{"formula": "amorphous InGaZnO4 (cooled at 270 K/ps)", "case": "O atom (neighbours Ga at 1.85 Å (which has 4 O), Ga at 1.96 Å (4 O), Zn at 2.00 Å (4 O); 2.29 Å from the defect) at an O vacancy (charge +2; the missing O was bonded to 1 In, 1 Ga and 1 Zn; nearest metals In at 1.9 Å, Zn at 2.0 Å, Ga at 2.5 Å, Ga at 3.1 Å and Ga at 3.3 Å), 1 eV broadening, energy scale calibrated to ZnO's measured peak", "xc": "r2SCAN with half a core hole", "remark": "such values missed their lab check; a learned potential made the glass", "X-ray absorption onset E_onset at the O K edge (0.25 Mb criterion) [eV]": 532.24, "O K-edge XAS centroid (528–548 eV) [eV]": 538.84, "oxygen K-edge absorption peak energy (1st of 4 peaks) [eV]": 534.7, "O K-edge photoabsorption peak location (no. 2 of 4) [eV]": 536.6, "E_peak (O K-edge absorption, peak 3 of 4) [eV]": 541.5, "photon energy of the 4th of 4 absorption maxima at the oxygen K edge [eV]": 546.6}
{"formula": "hexagonal dinickel phosphide", "case": "r²SCAN geometry", "xc": "HSE06", "specific Sharvin conductance, (0001) plane [×10¹⁵ S/m²]": 0.496, "specific Sharvin conductance, (10-10) plane [×10¹⁵ S/m²]": 0.542, "specific Sharvin conductance, (11-20) plane [×10¹⁵ S/m²]": 0.562, "specific Sharvin conductance, (10-11) plane [×10¹⁵ S/m²]": 0.520}
{"formula": "gas-phase ion-pair formation e⁻ + BH(NHMe)2 → BH(NHMe)⁻ + NHMe⁺ (rearranged) + e⁻", "xc": "CCSD(T)//ωB97X-D3(BJ)", "remark": "not checked against measurements", "0 K thermochemical threshold energy [eV]": 11.16}
{"formula": "free-standing (110) slab of cubic (Fm-3m) ZrO2 with 8 cation layers", "case": "36 Å² surface cell, 2 H2O added to each of the top and bottom faces", "xc": "r2SCAN+rVV10", "remark": "not checked against measurements; the film left that phase as it relaxed, and what it became depends on the search", "mean nearest-neighbor cation–anion distance in cation layer 1 from the surface (two-face average) [Å]": 2.119, "mean nearest-neighbor cation–anion distance in cation layer 2 from the surface (two-face average) [Å]": 2.135, "mean nearest-neighbor cation–anion distance in cation layer 3 from the surface (two-face average) [Å]": 2.138, "mean nearest-neighbor cation–anion distance in cation layer 4 from the surface (two-face average) [Å]": 2.139}
{"formula": "gas-phase reaction Cu(nacnac)(C2Me2) → Cu(nacnac) + butyne", "case": "C2Me2: 2-butyne, butyne: 2-butyne, nacnac: N,N'-dimethyl-2,4-pentanediiminato", "xc": "a collision-limit estimate on ωB97M-V//PBE0-D3(BJ)", "remark": "not checked against measurements", "common logarithm of an upper bound on the high-pressure-limit rate constant in s⁻¹ at 200 °C": 6.5, "common logarithm of an upper bound on the high-pressure-limit rate constant in s⁻¹ at 300 °C": 8.6, "common logarithm of an upper bound on the high-pressure-limit rate constant in s⁻¹ at 400 °C": 10.1}
{"formula": "glassy Al2O3", "case": "reaction Al-O + H2 → Al-H + H-O of one molecule with one Al-O bond, attack at the Al of one AlO5 unit, 1.78 Å bond taken as typical, leaving O shared by 3 Al at 129° and 136° to this bond", "xc": "r2SCAN on r2SCAN+rVV10 geometries", "remark": "barely checked against measurements; a learned potential made the glass; other bonds change too; probably about 0.2 eV too low, to judge by coupled cluster on molecules; the search is unsure in glasses with a metal; the attacked bond doesn't fully break; a higher saddle may lie on the way", "transition-state energy relative to the gas-phase molecule and pristine glass [eV]": 3.06, "barrier height from the molecule's lowest-energy configuration adjacent to the bond [eV]": 2.66}
{"formula": "H-covered Ge(111) surface", "case": "band of the antisymmetric As-H stretch of AsH2 bonded to Ge (one mode per cell) at the reacting site after the step AsH3(g) + H* → AsH2* + H2(g) (at a surface Ge atom), slab model with a cell area of 1.2 nm²", "xc": "r2SCAN+rVV10", "remark": "the product may have lower forms", "mean bond length ⟨r⟩ of the stretching bonds [Å]": 1.523, "Cartesian spring constant between the bonded atoms along the internuclear axis [eV/Å²]": 16.6}
{"formula": "transition state in the aqueous cleavage of the Ti-O bond of Ti(OH)3-OTi(OH)3 (a cluster model of TiO2) by acid hydrolysis with H3O⁺", "case": "3 further explicit waters, etchant at 1 mol/L, hydrolysis; at this point: Ti-O breaks", "xc": "B3LYP-D4/C-PCM", "length of the Ti–O bond to the leaving group [Å]": 2.957, "imaginary frequency magnitude [cm^-1]": 84}